Pd4PtCu5 (P4/mmm) was studied in r2SCAN meta-GGA, where its ratio of absorption cross-section to particle volume for a small sphere suspended in water at wavelengths of 400 to 700 nm equals 19 μm²/μm³ and its ratio of absorption cross-section to particle volume for a small sphere suspended in water at wavelengths of 700 to 1350 nm equals 5.5 μm²/μm³.
Ba2Cu3AgAs4 (P-4m2) was studied in r2SCAN meta-GGA, where its ratio of absorption cross-section to particle volume for a small sphere suspended in water at wavelengths of 400 to 700 nm equals 14 μm²/μm³ and its ratio of absorption cross-section to particle volume for a small sphere suspended in water at wavelengths of 700 to 1350 nm equals 12 μm²/μm³.
In2Pt8Sb (P4/mmm) was studied in r2SCAN meta-GGA, where its ratio of absorption cross-section to particle volume for a small sphere suspended in water at wavelengths of 400 to 700 nm equals 13 μm²/μm³ and its ratio of absorption cross-section to particle volume for a small sphere suspended in water at wavelengths of 700 to 1350 nm equals 2.3 μm²/μm³.
SnAu10Ba (Pmmm) was studied in r2SCAN meta-GGA, where its ratio of absorption cross-section to particle volume for a small sphere suspended in water at wavelengths of 400 to 700 nm equals 23 μm²/μm³ and its ratio of absorption cross-section to particle volume for a small sphere suspended in water at wavelengths of 700 to 1350 nm equals 4.5 μm²/μm³.
ZnMn2Cr (P4/mmm) was studied in r2SCAN meta-GGA, where its ratio of absorption cross-section to particle volume for a small sphere suspended in water at wavelengths of 400 to 700 nm equals 16 μm²/μm³ and its ratio of absorption cross-section to particle volume for a small sphere suspended in water at wavelengths of 700 to 1350 nm equals 6.4 μm²/μm³.
Within r2SCAN meta-GGA, Ag2PtMg8 (C2/m) is found to have a ratio of absorption cross-section to particle volume for a small sphere suspended in water at wavelengths of 400 to 700 nm of 14 μm²/μm³ and a ratio of absorption cross-section to particle volume for a small sphere suspended in water at wavelengths of 700 to 1350 nm of 3.5 μm²/μm³.
Pt3LaGe (P4mm) was studied in r2SCAN meta-GGA, where its ratio of absorption cross-section to particle volume for a small sphere suspended in water at wavelengths of 400 to 700 nm equals 17 μm²/μm³ and its ratio of absorption cross-section to particle volume for a small sphere suspended in water at wavelengths of 700 to 1350 nm equals 4.4 μm²/μm³.
SrPdPtIn (R3m) was studied in r2SCAN meta-GGA, where its ratio of absorption cross-section to particle volume for a small sphere suspended in water at wavelengths of 400 to 700 nm equals 28 μm²/μm³ and its ratio of absorption cross-section to particle volume for a small sphere suspended in water at wavelengths of 700 to 1350 nm equals 7.4 μm²/μm³.
Within r2SCAN meta-GGA, Sn4CuRh2 (R-3m) is found to have a ratio of absorption cross-section to particle volume for a small sphere suspended in water at wavelengths of 400 to 700 nm of 15 μm²/μm³ and a ratio of absorption cross-section to particle volume for a small sphere suspended in water at wavelengths of 700 to 1350 nm of 6.1 μm²/μm³.
TiVB4 (P6/mmm) was studied in r2SCAN meta-GGA, where its ratio of absorption cross-section to particle volume for a small sphere suspended in water at wavelengths of 400 to 700 nm equals 15 μm²/μm³ and its ratio of absorption cross-section to particle volume for a small sphere suspended in water at wavelengths of 700 to 1350 nm equals 5.6 μm²/μm³.
Ni6Sc5Y (Cmmm) was studied in r2SCAN meta-GGA, where its ratio of absorption cross-section to particle volume for a small sphere suspended in water at wavelengths of 400 to 700 nm equals 21 μm²/μm³ and its ratio of absorption cross-section to particle volume for a small sphere suspended in water at wavelengths of 700 to 1350 nm equals 8.8 μm²/μm³.
Within r2SCAN meta-GGA, Pd2LaSrGe4 (Amm2) is found to have a ratio of absorption cross-section to particle volume for a small sphere suspended in water at wavelengths of 400 to 700 nm of 20 μm²/μm³ and a ratio of absorption cross-section to particle volume for a small sphere suspended in water at wavelengths of 700 to 1350 nm of 7.9 μm²/μm³.